Calculated properties

monoclinic Na2BeB2O5 (space group No. 15) by r2SCAN → average QTAIM charge of Na 0.89 e, average QTAIM charge of Be 1.76 e, average QTAIM charge of B 2.41 e, average QTAIM charge of O -1.67 e
orthorhombic Y2Au (space group No. 62) by r2SCAN → average QTAIM charge of Y 1.48 e, average QTAIM charge of Au -2.96 e
orthorhombic K2CdPb (space group No. 63) by r2SCAN → average QTAIM charge of K 0.72 e, average QTAIM charge of Cd -0.29 e, average QTAIM charge of Pb -1.16 e
triclinic SrLaMnTiO6 (space group No. 1) by r2SCAN+U → average QTAIM charge of Sr 1.62 e, average QTAIM charge of La 2.16 e, average QTAIM charge of Mn 1.84 e, average QTAIM charge of Ti 2.34 e, average QTAIM charge of O -1.33 e
orthorhombic VRu2Zn (space group No. 63) by r2SCAN → average QTAIM charge of V 1.18 e, average QTAIM charge of Ru -0.72 e, average QTAIM charge of Zn 0.25 e
tetragonal CsRbSrF4 (space group No. 107) by r2SCAN → average QTAIM charge of Cs 0.90 e, average QTAIM charge of Rb 0.91 e, average QTAIM charge of Sr 1.68 e, average QTAIM charge of F -0.87 e
tetragonal Cu5Zn2Si (space group No. 139) by r2SCAN → average QTAIM charge of Cu -0.07 e, average QTAIM charge of Zn 0.16 e, average QTAIM charge of Si 0.03 e
VMn4Co10Ga5 (space group R-3m) by r2SCAN → average QTAIM charge of V 1.02 e, average QTAIM charge of Mn 0.54 e, average QTAIM charge of Co -0.40 e, average QTAIM charge of Ga 0.17 e
CsBiF6 (space group R-3) by r2SCAN → average QTAIM charge of Cs 0.96 e, average QTAIM charge of Bi 3.01 e, average QTAIM charge of F -0.66 e
tetragonal CaAuZnSi2 (space group No. 119) by r2SCAN → average QTAIM charge of Ca 1.41 e, average QTAIM charge of Au -1.08 e, average QTAIM charge of Zn 0.22 e, average QTAIM charge of Si -0.28 e
tetragonal Sr2Pd4GaSn3 (space group No. 115) by r2SCAN → average QTAIM charge of Sr 1.43 e, average QTAIM charge of Pd -0.89 e, average QTAIM charge of Ga 0.17 e, average QTAIM charge of Sn 0.17 e
trigonal K3AgCu2Br8 (space group No. 164) by r2SCAN+U+rVV10 → average QTAIM charge of K 0.88 e, average QTAIM charge of Ag 0.63 e, average QTAIM charge of Cu 0.64 e, average QTAIM charge of Br -0.57 e
triclinic Ag2CrBr6 (space group No. 2) by r2SCAN+U+rVV10 → average QTAIM charge of Ag 0.60 e, average QTAIM charge of Cr 1.49 e, average QTAIM charge of Br -0.45 e
triclinic Ca4ZrTi3Si4O20 (space group No. 2) by r2SCAN → average QTAIM charge of Ca 1.64 e, average QTAIM charge of Zr 2.74 e, average QTAIM charge of Ti 2.40 e, average QTAIM charge of Si 3.31 e, average QTAIM charge of O -1.49 e
tetragonal ZrPd4Zn5 (space group No. 123) by r2SCAN → average QTAIM charge of Zr 1.05 e, average QTAIM charge of Pd -0.51 e, average QTAIM charge of Zn 0.20 e
monoclinic RbK2InBr4 (space group No. 10) by r2SCAN+rVV10 → average QTAIM charge of Rb 0.83 e, average QTAIM charge of K 0.84 e, average QTAIM charge of In 0.72 e, average QTAIM charge of Br -0.81 e